Simulation summary

* thortveitite (Sc₂Si₂O₇) (space group C2/m): GGA-PBEsol average distance between Sc and its 6 nearest neighbours 2.117 Å